DFT results

Crystal, Space group, Theory, Result
TiTaS4, "P2/m, #10", r2SCAN+rVV10, net magnetic moment 0.00 μB/atom
CsNaLa3F11, P1, DFT (PBE), formation energy -3.74 eV/atom